Simulation summary

Calculations on the (110) surface of half-Heusler ScNiSb (space group F-43m) (10.7 Å film) with r2SCAN yield an electron affinity of 3.83 eV.
With PBEsol+D3(BJ), we obtain for the orthorhombic CdZnSSe(100) surface (space group Pmn2<sub>1</sub>, No. 31) (film 6.1 angstroms in thickness) an electron affinity of 3.73 eV.
With TM, we obtain for the tetragonal SrInAlTe<sub>4</sub>(100) surface (space group P4/nbm, No. 125) (film 12.4 angstroms in thickness) an electron affinity of 4.17 eV.
Calculations on the trigonal LaYCu<sub>2</sub>O<sub>4</sub>(11-20) surface (space group P-3m1, No. 164) (film 5.5 angstroms in thickness) with vdW-DF3-opt2 yield an electron affinity of 2.26 eV.
With HSE12s, we obtain for the hexagonal MgCuP(11-20) surface (space group P6<sub>3</sub>mc, No. 186) (film 3.9 angstroms in thickness) an electron affinity of 3.60 eV.
With LDA, we obtain for a nanosheet of monoclinic Sn<sub>5</sub>S<sub>8</sub>Se<sub>2</sub> (space group C2/m, No. 12) (thickness of 2 layers) an electron affinity of 5.51 eV.
With HSE03, we obtain for the trigonal CdHgTe<sub>2</sub>(11-20) surface (space group P3m1, No. 156) (film 9.2 angstroms in thickness) an electron affinity of 3.90 eV.
Calculations on the (010) surface of CdZn3S2Se2 (space group Cm) (5.9 Å film) with PBEsol yield an electron affinity of 3.82 eV.
With LDA, we obtain for a nanosheet of Bi<sub>2</sub>S<sub>2</sub>Se an electron affinity of 5.44 eV.
Calculations on a neutral aluminum antisite on the gallium site (Al<sub>Ga</sub>) in a sheet of GaAlSe<sub>3</sub> (60 atoms per supercell) with r2SCAN yield an electron affinity of 3.92 eV.
Calculations on the monoclinic CaLaAgTe<sub>3</sub>(010) surface (space group P2<sub>1</sub>/m, No. 11) (film 6.5 angstroms in thickness) with vdW-DF-cx yield an electron affinity of 3.77 eV.
With HISS, we obtain for a (100)-oriented film of SrO<sub>2</sub> (strontium peroxide) (t ≈ 10 Å, outermost O atoms replaced with S) an electron affinity of 2.46 eV.